Calculated properties

2H-MoSe2 (P63/mmc), interstitial Si
functional: HSE06
shortest Si–Mo separation, defect charge 0: 2.25 Å
shortest Si–Se separation, defect charge -2: 2.09 Å